Calculated properties

quartz-type BPO4 (P3121) by r²SCAN -> conduction-band effective mass parallel to the ab plane 0.56 m_e, me* along c 0.55 m_e
Tl2SeBr2Cl4 (I4/m) by r²SCAN+rVV10 -> conduction-band effective mass parallel to the ab plane 0.61 m_e, me* along c 0.38 m_e